First-principles data

According to CCSD(T)//ωB97X-D3(BJ), the gas-phase electron-impact dissociative ionization NbOF2 + e⁻ → F⁺ + NbOF + 2e⁻ (remark: not checked against measurements; some of this molecule's thresholds have a large triples correction) has a thermodynamic threshold (T = 0 K) of 23.76 eV.

At the HSE06 level, V_N near the SiO2/Si3N4 interface (a-Si3N4 side, 2.4 Å from interface 2, site with 3 Si nearest neighbors) (remark: one site in one model) shows a net spin moment, q = -1 of 0.00 μ_B and a d_min(Si–Si) across the vacancy, q = -1 of 2.30 Å.

At the PBE0-D3(BJ)//ωB97X-D3(BJ) level, the product complex of the gas-phase reaction SiCl3(CH2CH2CH3) + Si(OH)3(Si(OH)3) → Si(OH)3(SiCl2(CH2CH2CH3)) + SiCl(OH)3 (singlet; second reactant: a molecular model of an oxygen vacancy, which is an Si-Si bond; surface modeled: silica) (remark: not checked against measurements) shows a 298 K enthalpy referenced to the isolated reactants of -70.8 kJ/mol.

At the r²SCAN ΔSCF on r²SCAN+rVV10 geometries level, a C atom (bonded to 3 H and N; one of 3 alike) of intact adsorbed NMe3 on pristine iridium (111) substrate (coverage 0.98 × 10¹⁴ cm⁻²) (remark: not checked against measurements) shows a core-level C 1s binding-energy shift (relative to C bonded to 3 H and N in gaseous NMe3, after adding the adsorbate-free surface's work function) of -0.45 eV, an initial-state part of the C 1s shift (relative to C bonded to 3 H and N in gaseous NMe3, after adding the adsorbate-free surface's work function) of 1.99 eV and a final-state (screening) part of the C 1s shift (relative to C bonded to 3 H and N in gaseous NMe3, after adding the adsorbate-free surface's work function) of -2.44 eV.

At the transition-state theory on optB88-vdW//r²SCAN+rVV10 level, the reaction SiMe(NMe2)3 → SiMe(NMe2)2* + NMe2* (SiMe(NMe2)3 = tris(dimethylamino)(methyl)silane) on clean (111) surface of copper (A = 0.88 nm², P = 10 Pa) (remark: r2SCAN+rVV10 missed its lab check on sticking probabilities; crowded by its periodic images; with estimated vibrations) shows a log k (base 10, k in s⁻¹) for the surface reaction from the adsorbed state at 250 °C of 0.1.

According to optB88-vdW//rev-vdW-DF2, the reaction Mo(HF)N* → MoN* + HF* on Mo/N-terminated β-Mo2N(001) (remark: this method puts whole depositions too far uphill) has a reaction energy for separately adsorbed reactants and products of 0.24 eV.

According to HSE06, a silicon antisite on the nitrogen site next to the nitrogen vacancy in beta-Si3N4 in P63/m (N sites with 3 Si ligands, mean bond length 1.74 Å, and 3 Si ligands, mean bond length 1.74 Å, net spin moment 0 μB when the charge is 0 and 1 μB when it is -1, metastable geometry at charge 0) (remark: one charge is never the lowest (negative U); such energies were too low in their lab check) has a classical (Franck-Condon) emission energy for radiative electron capture at charge 0 of 2.14 eV, a vertical excitation energy from the defect level to the CBM, initial charge state -1 of 3.61 eV, an Eem for hole capture at q = -1 (vertical, if radiative) of 2.16 eV and a vertical photoionization energy for hole emission from charge state 0 of 3.63 eV.

At the r²SCAN+rVV10 level, lone indium adatom on suspended monolayer graphene with a subnanometre pore of one missing C6 ring, its 6 rim atoms replaced by oxygen (adatom at its binding site) shows an In Bader charge of 0.91 e and a shortest indium–oxygen distance of 2.85 Å.

According to PBE0-D3(BJ)/SMD//B3LYP-D4, HF2⁻ attack on SiHF2-H in water leading to Si–H cleavage (associative attack at 1 molar etchant, with 3 more water molecules included explicitly) (remark: this method missed its lab check) has a free energy of the pre-reaction complex with respect to the isolated reactants at 25 °C of 32.2 kJ/mol, a Gibbs free energy of the first intermediate (adduct) relative to the separated reactants at 25 °C of -5.0 kJ/mol, a G(INT2, adduct) − G(separated reactants) at 25 °C of 26.6 kJ/mol, a Gibbs energy of the third transition state relative to the separated reactants (Si-H breaks and H transfer, 25 °C) of 32.7 kJ/mol and a Gibbs free energy of the product complex relative to the separated reactants at 25 °C of -104.1 kJ/mol.

At the r²SCAN+rVV10 level, bis(2,4-dimethylpentadienyl)ruthenium adsorbed on model native oxide of W: a-WO3, 4.1 OH nm⁻² (1.46 nm² supercell) (remark: one patch of a glass that a learned potential made) shows a closest approach of the molecule's Ru to any surface H atom of 2.43 Å and a Bader net charge of the adsorbate of 0.14 e.

According to r²SCAN-D4//ωB97X-D3(BJ), the reaction GeH3I(g) + e⁻ → GeH3⁺(g) + I(g) + 2e⁻ (remark: not checked against measurements) has a thermodynamic threshold (T = 0 K) of 10.94 eV.

According to RPBE ΔSCF on r²SCAN+rVV10 geometries, a surface Ru atom (bonded to 9 Ru, and to F of the adsorbate; 1.2 Å below the adsorbate-free surface's top heavy atom; one of 2 alike) beside intact adsorbed MoF6 on Ru(0001)-(2×2) with 0.25 ML of O in hcp sites (coverage 0.99 × 10¹⁴ cm⁻²) (remark: its lab check passed, but had no case like this; partly dissociated, with a bond stretched by over 18%) has a Ru 3d5/2 core-level binding energy relative to EF (calibrated against one experimental peak) of 279.74 eV and a ΔBE(Ru 3d5/2) vs. the substrate peak of -0.26 eV.

At the harmonic transition-state theory on optB88-vdW//rev-vdW-DF2 level, the fragmentation of adsorbed W(CH2)(CH3) into W(CH3) and CH2 adspecies on Si-terminated t-WSi2(112) (remark: the same calculation in rev-vdW-DF2 missed its lab check on barriers) shows a log10(k1/s⁻¹), forward step, T = 200 °C of 1.3, a log10(k1/s⁻¹), forward step, T = 300 °C of 3.5 and a log10(k1/s⁻¹), forward step, T = 400 °C of 5.1.

According to HSE06, a substitutional magnesium impurity in diamond cubic Si (charge 0, spin 1, about C3v symmetry, nucleus: Si with 4 Si at 2.34 to 2.36 Å, 5.78 Å from the atom with the most spin, mean of 3 alike) (remark: the isotropic part lacks core polarization) has an isotropic HFCC of ²⁹Si of -1.86 MHz and a b(²⁹Si) (A∥ = a + 2b) of -0.61 MHz.

At the r²SCAN + Boltzmann transport with a constant mean free path level, ZrPdGe in Pnma (r2SCAN cell and atomic positions, with c > a > b) (remark: this method missed its lab check; its Fermi surface is small, so slight doping could change this greatly; the bands' parts of the mean Hall coefficient nearly cancel, so unequal scattering could change even its sign) shows an ordinary low-field Hall coefficient RH for B ∥ a at 295 K (negative for electrons) of -278 ×10⁻¹⁰ m³/C, a weak-field ordinary Hall coefficient at 295 K with the magnetic field along the b axis of 91.1 ×10⁻¹⁰ m³/C, a 295 K low-field ordinary Hall coefficient (B along c, electrons negative, holes positive) of 94.4 ×10⁻¹⁰ m³/C and an ordinary RH at 295 K (low-field limit, directional average, negative if electron-like) of -30.8 ×10⁻¹⁰ m³/C.

According to ωB97M-V//ωB97X-D3(BJ), the gas-phase dissociation Zr(NH2)(NMe2)⁺ → Zr(NH2) + NMe2⁺ (remark: not checked against measurements; a ground state's spin is unsure; the ion is taken intact, though it has a lower isomer) has a dissociation energy at 0 K of 6.87 eV.

At the ωB97M-V/SMD//B3LYP-D4 level, Si-Si bond cleavage in Si(OH)3-SiH2OH (a cluster model of silicon) by OH⁻ in aqueous solution (associative attack at 1 molar etchant, with 3 more water molecules included explicitly) (remark: this method missed its lab check; the change with temperature is unreliable) shows a Gibbs energy of activation at 80 °C taken as the largest increase from the reactants or any preceding minimum of 46.1 kJ/mol and a decadic logarithm of the Eyring–Polanyi rate per bond in s⁻¹ at 80 °C with etchant at 1 mol dm⁻³ of 6.0.

According to r²SCAN ΔSCF on r²SCAN+rVV10 geometries, an F atom (bonded to 3 Mo of the surface; one of 2 alike) of reacted F2 (split into 2 × F (on Mo)) on bare Mo(110) (coverage 0.89 per nm²) (remark: its lab check passed, but had no case like this; other products may be lower) has a F 1s core-level binding energy relative to EF (calibrated against one experimental peak) of 684.66 eV.

At the r²SCAN+rVV10 level, tetrakis(dimethylamido)hafnium adsorbed on a full inhibitor layer of benzotriazole (bound by benzotriazole + OH* → C6H4N3* + H2O; 2.1 per nm²), less one molecule per cell, on amorphous SiO2 with 4.1 OH per 100 Å² of surface (1.45 nm² supercell) (remark: not checked against measurements; one patch of a glass that a learned potential made; the reference layer relaxed to a lower form; the slab has a lower form) shows a molecular adsorption energy (negative if bound) of -0.96 eV.

At the r²SCAN-D4//ωB97X-D3(BJ) level, the gas-phase DEA pathway from GaCl(OH) to the fragment anion OH⁻ and its neutral counterpart GaCl (remark: not checked against measurements) shows a thermodynamic threshold (T = 0 K) of 0.57 eV.

At the r2SCAN level, Mg-Zr co-doped wurtzite AlN with 8.33% Mg and 8.33% Zr on the cation sites ((0001) film, in-plane biaxial strain -3%, a single quasi-random Al40Mg4Zr4N48 configuration) (remark: not checked against measurements) shows a lattice parameter a of 3.083 Å and a cell length c of 5.117 Å.

According to HSE06 on r²SCAN geometries, a Ga atom (neighbours O at 1.81, 1.84 and 1.85 Å; nearest metal Ga at 3.03 Å; 1.92 Å from the defect) at an O vacancy (charge +1; the missing O was bonded to 2 Ga and 1 Zn; nearest metals Ga at 1.9 Å, Ga at 1.9 Å, Ga at 3.5 Å, Ga at 3.6 Å and Zn at 3.6 Å) in amorphous Ga-Zn oxide (Ga:Zn = 1:1) (remark: not checked against measurements; a learned potential made the glass; the structure isn't a minimum in HSE06; this method's Ga and In couplings were 30 to 70% too small in two measured radicals; the isotropic part lacks core polarization; this form is never the stable one in HSE06) has a ⁶⁹Ga isotropic hyperfine coupling constant of 556 MHz, a ⁶⁹Ga hyperfine tensor principal component with the smallest absolute value of 515 MHz, a principal value of A(⁶⁹Ga) with the second-largest magnitude of 520 MHz and a ⁶⁹Ga hyperfine tensor eigenvalue of greatest magnitude of 633 MHz.

At the r²SCAN+rVV10 level, the reaction H* + H* → H2(g) (recombinative desorption) at neighbouring atoms of two dimers in one row (Si-H and Ge-H) on Si(001)-(2×1), bare except at the reaction site (2.36 nm² surface cell) (remark: the reference surface relaxed to a lower form) shows a R(H-H) in the transition-state geometry, new bond of 0.86 Å, a R(Si-H) in the transition-state geometry, bond broken of 2.03 Å, a R(Ge-H) in the transition-state geometry, bond broken of 2.10 Å and a lower bound on the imaginary mode frequency at the first-order saddle point of 133 cm-1.

According to detailed balance with unit sticking on rev-vdW-DF2, Rh(cod)Cp adsorbed on Rh(211) (cod: 1,5-cyclooctadiene) (remark: this method missed its lab check on binding energies) has a desorption rate constant at 200 °C, log10(k/s⁻¹) of -15.5, a desorption rate constant at 300 °C, log10(k/s⁻¹) of -9.5 and a desorption rate constant at 400 °C, log10(k/s⁻¹) of -5.3.